DFT results

According to LDA, CrB-type YSi (Cmcm) has a density of states within about 0.2 eV of the Fermi level of 0.534 states/eV per atom and a mean Fermi velocity of 4.287 10⁵ m/s.